DFT results

Compound; Symmetry; System; Method; Formation energy E_f of the most favorable swap defect between two different elements [eV]
orthorhombic InGaN₂; Pmc2₁, #26; elements: metals; hybrid DFT (HSE06); 0.14